r2SCAN predicts that Cs2PbClI5 (I4mm) has an E_f of -1.22 eV atom⁻¹.